Computed values

[r²SCAN+rVV10] AlF₃(011̄2) covered by Zn(0001): interface distance d_int = 2.54 Å
[r²SCAN+rVV10] baddeleyite-type ZrO₂(1̄11) covered by Re(0001): interface distance d_int = 1.66 Å
[r²SCAN+rVV10] zinc blende-type BN(110) covered by CoAl(110): interface distance d_int = 1.77 Å
[r²SCAN+rVV10] Nb₂O₅(100) covered by W(110): interface distance d_int = 1.45 Å
[r²SCAN+rVV10] Pt(111) on KBr(110) (rock salt structure): interface distance d_int = 2.75 Å
[r²SCAN+rVV10] CaF₂(110) covered by NiAl(110): interface distance d_int = 2.46 Å
[r²SCAN+rVV10] WSi-terminated W₅Si₃(110) covered by Al(111): interface distance d_int = 1.79 Å
[r²SCAN+rVV10] MoN(0001) covered by Pt(111): interface distance d_int = 1.45 Å